{"compound": "InBPAs", "space_group": "P3m1, no. 156", "method": "PBEsol", "volume [Å³/atom]": 19.1}
{"compound": "ordered Sn0.25Si0.25Ge0.5", "space_group": "I-42d, no. 122", "system": "-3% biaxial strain in the (001) plane", "method": "PBEsol", "volume [Å³/atom]": 23.6}
{"compound": "YAl3Te4", "space_group": "I422", "method": "SevenNet-0 (machine-learned potential)", "volume [Å³/atom]": 27.7}
{"compound": "InGa2B2P5", "space_group": "I-4m2, no. 119", "system": "+0.5% biaxial strain in the (001) plane", "method": "PET-OMAD-S (machine-learned potential)", "volume [Å³/atom]": 17.3}